First-principles data

## OsScBa₂O₆ in Cmcm
r2SCAN meta-GGA results
heat of formation: -2.77 eV/atom

## ScTlSe₂ in R3̄m
HSEsol results
heat of formation: -1.43 eV/atom

## MnAg₂F₆ in P3̄1m
r²SCAN+U results
heat of formation: -2.01 eV/atom

## CoYI₄F in P4̄2c
r²SCAN+U results
crystal density: 3.93 g/cc
formation energy ΔEcp relative to the most competing phases: 46 meV atom⁻¹